formula	symmetry	system	method	remark	result
the gas-phase dissociative ionization e⁻ + SF6 → SF5⁺ + F + 2 e⁻	-	-	CCSD(T)//ωB97X-D3(BJ)	not checked against measurements	minimum energy thermochemically required for the reaction at 0 K 14.03 eV
Mo-site W paired with a neighbouring S vacancy in free-standing ML 2H-MoS₂	-	-	r²SCAN+rVV10	-	equilibrium charge state at midgap 0.00 e
wurtzite-type AlN(0001) capacitor with Ni-terminated NiAl(001) electrodes at zero bias	-	8-cation-layer film, NiAl electrodes (CsCl structure) strained to the film's lattice, monodomain, sharp interfaces	r²SCAN+rVV10	this method missed its lab check; the electrode is strained by up to 6.0%; includes any change in the interface's bonding	electron barrier change ΔΦn upon polarization switching (away from the electrode minus toward it) 0.60 eV; change in electron Schottky barrier height on polarization reversal, scaled to a thick film (P away from minus toward the electrode) 0.61 eV; effective interfacial screening length 0.020 Å
an O vacancy holding one H in amorphous In-Ga oxide (In:Ga = 3:1)	-	charge +1, with H bonded to In at 1.73 Å, In at 2.09 Å, and 2.39 Å from the nearest O	DFT (r2SCAN)	a learned potential made the glass; this method's wavenumbers just missed their lab check	wavenumber of the stiffest harmonic H mode 1800 cm^-1; Bader charge of H -0.39 e
one iron atom on a suspended hexagonal BN single layer with a four-atom nanopore centred on a missing B site, its three neighbours also missing	-	-	RPBE on r²SCAN+rVV10 geometries	the same calculation in r2SCAN+rVV10 missed its lab check	E_bind at the most favourable binding site, free-atom reference, positive when bound 2.12 eV; lowest-energy-site energy with respect to an adatom on the pristine monolayer -2.27 eV
free pair of neutral titanium and silver atoms	-	lowest electronic state found, relative to the separated-atom limit	scalar-relativistic r²SCAN	not checked against measurements	interaction energy ΔE_int at 0.6 Å 993.0 eV; interaction energy ΔE_int at 0.7 Å 557.8 eV; interaction energy ΔE_int at 0.8 Å 325.1 eV
polar orthorhombic (Pca21) ZrO2 with Mg on 3.12% of the cation sites and W on 3.12% of the cation sites	-	stress-free, one quasi-random Zr30MgWO64 cell, single domain, axis 1 the long one and 3 along the polarization as counted from fluorite	DFT (r2SCAN)	not checked against measurements	C11 310 GPa; C22 371 GPa; C33 368 GPa; C23 118 GPa; C13 85 GPa; C12 115 GPa
a-Si₃N₄ [4.3 NH₂ + 4.3 NH per nm²] in comparison with a-SiO₂ [4.1 OH per nm²]	-	initial uptake of (ethylcyclopentadienyl)(pyrrolyl)ruthenium with no inhibitor, at 10 Pa precursor	transition-state theory on optB88-vdW//r²SCAN+rVV10 (no better than guessing on published processes)	r2SCAN+rVV10 missed its lab check on sticking probabilities; first steps on ideal surfaces, not a film's selectivity; one patch of a glass that a learned potential made; the slab has a lower form; this approach missed its lab check on selectivity; uptake on SiO2 is rough	log10 of the uptake selectivity for Si₃N₄ over SiO₂ (ratio of rates) at 150 °C -14.6; log10 of the uptake selectivity for Si₃N₄ over SiO₂ (ratio of rates) at 350 °C -7.9
(Be, Sn)-codoped w-AlN with Be on 16.7% and Sn on 16.7% of cation sites	-	no applied stress, one SQS realization with cell contents Al₃₂Be₈Sn₈N₄₈	r²SCAN+rVV10	-	average Born dynamical charge of Al transverse to the c axis 2.56 e; average Born effective charge of Al along the c axis 2.70 e; average Born dynamical charge of Be transverse to the c axis 1.83 e; average Born effective charge of Be along the c axis 1.89 e; average Born dynamical charge of Sn transverse to the c axis 3.18 e; average Born effective charge of Sn along the c axis 3.60 e
4H-silicon carbide	-	Mn(Si) defect, 4H polytype, charge -2, spin 5/2, on the hexagonal site of Si, about C3v symmetry, nucleus: C with 3 Si at 1.81 to 1.82 Å and 1 Mn at 2.07 Å, 2.07 Å from the atom with the most spin	hybrid DFT (HSE06)	-	¹³C hyperfine A-tensor eigenvalue closest to zero -3.12 MHz; ¹³C hyperfine principal value A2 (intermediate in magnitude) -5.93 MHz; principal ¹³C hyperfine coupling constant of largest magnitude -5.93 MHz; core polarisation term of the ¹³C isotropic HFCC 0.30 MHz
cubic Pt (platinum)	Fm3̄m	free-standing [100] NW (diameter 0.63 nm), 8 atoms per period	DFT (PBEsol)	-	average relaxation-induced bond strain with respect to the ideal as-cut geometry -3.5 %; maximum wire width measured from nucleus to nucleus 5.1 Å
wurtzite Al₀.₇₅Sc₀.₂₅N with 16.7% Ga on the cation sublattice	-	(0001) layer biaxially strained by +1%, one quasi-random Al₂₈Sc₁₂Ga₈N₄₈ structure, one polar domain	DFT (r2SCAN)	not checked against measurements	C11 312 GPa; C12 134 GPa; C13 121 GPa; C33 238 GPa; C44 105 GPa
a free-standing (112) film of 8 cation layers cut from anatase (I41/amd) TiO2	-	bare	r²SCAN+rVV10	this method missed its lab check	percent change in the distance between cation planes 1 and 2 with respect to the bulk (counting inward from each surface and averaging the two) -2.0 %; percent change in the distance between cation planes 2 and 3 with respect to the bulk (counting inward from each surface and averaging the two) -0.3 %; percent change in the distance between cation planes 3 and 4 with respect to the bulk (counting inward from each surface and averaging the two) -0.3 %; percent change in the distance between cation planes 4 and 5 with respect to the bulk (counting inward from each surface and averaging the two) -0.2 %
single Ir atom on suspended h-BN monolayer with a tetravacancy centred on one N whose 6 edge atoms are substituted by O	-	-	HSE06+rVV10 on r²SCAN+rVV10 geometries	not checked against measurements; assumes that the spin changes freely	penetration barrier through the sheet from the landing site 0.89 eV
the reaction Al(CH3CH(CH2)CH3)2* + RhCl(PF3)2* → Al(CH3CH(CH2)CH3)2Cl* + Rh(PF3)2* on Al/Rh-terminated RhAl(110)	-	-	harmonic transition-state theory on RPBE//rev-vdW-DF2	no saddle, as the path falls straight to the products	log10(kf/s⁻¹) at 200 °C, per site at unit coverages 12.0; log10(kf/s⁻¹) at 300 °C, per site at unit coverages 12.2; log10(kf/s⁻¹) at 400 °C, per site at unit coverages 12.3
pseudomorphic Ag overlayer on single-layer MoS₂	-	-	r²SCAN+rVV10	this method missed its lab check on wetting	per-atom energy of deposited monolayer 1 relative to the unstrained bulk metal (negative if the film wets the substrate) 0.96 eV; formation energy per atom of monolayer 2 relative to the unstrained bulk metal 0.15 eV; formation energy per atom of monolayer 3 relative to the unstrained bulk metal 0.02 eV; areal energy cost of depositing the first monolayer from the bulk metal (negative if favorable) 1.76 J m⁻²; −E_ads per atom for the first monolayer, relative to free atoms (positive = bound) 2.21 eV